Calculated properties

Task: estimate the HSE06 on r²SCAN geometries result for an In atom (with a share of the trapped electrons; neighbours O at 2.04, 2.23, 2.25, 2.37 and 2.39 Å; nearest metal In at 2.87 Å; 1.96 Å from the defect) at an O vacancy (charge 0; the missing O was bonded to 3 In and 1 Ga; nearest metals In at 1.8 Å, In at 2.0 Å, Ga at 2.1 Å, In at 2.7 Å and Ga at 3.7 Å) in amorphous indium-gallium oxide (3:1 In:Ga) (remark: such values missed their lab check, which had only other elements; a learned potential made the glass; it may ionize in a larger cell).
Answer: ¹¹⁵In quadrupolar coupling constant C_Q -299 MHz and ηQ 0.54

Task: estimate the RPBE ΔSCF on r²SCAN+rVV10 geometries result for a surface Ni atom (bonded to 4 Si, and to C and Zn of the adsorbate; 0.3 Å above the adsorbate-free surface's top heavy atom) beside intact adsorbed ZnEt2 on bare NiSi(010), in the setting Pnma, whose b is the shortest axis (coverage 0.44 per nm²) (remark: its lab check passed, but had no case like this; the thin slab distorts; the surface is metastable, as it has a lower form; at best metastable, as a reacted form is lower).
Answer: Ni 2p3/2 relative binding energy (substrate line set to zero) -0.63 eV

Q: What does binary-encounter-Bethe (BEB) theory on G0W0 levels//ωB97X-D3(BJ) give for gaseous SOCl2 (name: thionyl chloride) (remark: this method missed its lab check)?
A: The peak electron-impact total ionization cross section (TICS) is 11.1 Å².

Task: estimate the transition-state theory with Eckart tunneling on ωB97M-V//ωB97X-D3(BJ) result for the gas-phase protolysis MoOCl3 + (CH3)2NNH2 → MoO(CH3N(CH3)NH)Cl2 + HCl (remark: this method missed its lab check on rates; overstated, as the saddle lies below the reactants).
Answer: log10 of the per-collision reaction probability at 100 °C in the high-pressure limit -3.6, log10 of the per-collision reaction probability at 200 °C in the high-pressure limit -4.3, log10 of the per-collision reaction probability at 300 °C in the high-pressure limit -4.7 and log10 of the per-collision reaction probability at 400 °C in the high-pressure limit -5.0

Task: estimate the DFT-r2SCAN result for an O atom (bonded to 3 Ga; to 2 Ga without the defect; 2.72 Å from the defect) at an O vacancy with one H 3.0 Å away (charge -1; as H on metal; the missing O was bonded to 3 Ga; the metals nearest to the vacant site are Ga at 1.5 Å, Ga at 1.8 Å, Ga at 2.3 Å, Ga at 3.2 Å and Ga at 3.5 Å) in amorphous Ga2O3 (remark: such values missed their lab check; a learned potential made the glass; metals trap two of the electrons).
Answer: ¹⁷O C_Q 4.52 MHz and ηQ 0.58

Q: What does DFT-HSE06 give for a vacancy of O next to a vacancy of O in monoclinic HfO2 (P21/c) (on the O site with 3 Hf neighbours at a mean 2.08 Å and the O site with 3 Hf neighbours at a mean 2.08 Å, net spin 1 μB at charge +3 and 0 μB at charge +2) (remark: the pair isn't bound at some charges; such barriers missed their lab check, and real ones can be far lower)?
A: The Marcus activation energy for electron capture by the defect in charge state +3 is 0.55 eV.

Q: What does PBEsol on r²SCAN geometries give for a lithium atom occupying a silicon lattice site in SiTi (Pnma) (rich limits set by the pure elements or spontaneous vacancies, ignoring other compounds) (remark: not checked against measurements)?
A: The Li impurity formation energy in the Ti-rich limit, referenced to bulk Li is 0.60 eV and the Li impurity formation energy in the Si-rich limit, referenced to bulk Li is 2.31 eV.

Q: What does PBE0-D3(BJ)/SMD//B3LYP-D4 give for the aqueous cleavage of the Sc-N bond of Sc(OH)F(H2O)-NHSc(OH)2(H2O) (a cluster model of ScN) by F⁻ (3 further explicit waters, etchant at 1 mol/L, a path on which the metal first binds the new group) (remark: this method missed its lab check; the change with temperature is unreliable; the metal has fewer neighbors than in many solids, so may react far more easily than its film; the metal may hold too few waters; ωB97M-V's barriers on metals are below measured ones; forms with a further bridge, which can be much lower, were left out)?
A: The log₁₀(k_TST/s⁻¹) per bond (80 °C, [etchant] = 1 M) is 5.3.